Simulation summary

| Crystal | System | Method | Remark | Result |
|---|---|---|---|---|
| vacuum-separated Hf<sub>0.5</sub>Zr<sub>0.5</sub>O<sub>2</sub> (101) slab containing 6 cation planes and constructed from the non-centrosymmetric orthorhombic structure (space group Pca2_1) | polar axis [001], Hf planes alternating with Zr planes, 1×2 cell, 1 × (O²⁻ adsorbed on the + face, O²⁻ removed from the − face) per 74 Å² cell | r2SCAN on r2SCAN+rVV10 geometries | not checked against measurements; the bare film is only metastable | E(film with charges on its faces) − E(bare film), per charge pair -0.692 eV |
| a free-standing (101) film of 8 cation layers cut from polar orthorhombic (Pca21) ZrO2 | polar axis c, with 1 × (O replaced by N on the positive face and O replaced by F on the negative face) per 37 Å² cell | LDA on r2SCAN+rVV10 geometries | not checked against measurements; the bare film is only metastable | energy change from the bare film (per pair of charges put on the faces, taking up HF and NH3 and giving off H2O, negative if favorable) -0.519 eV |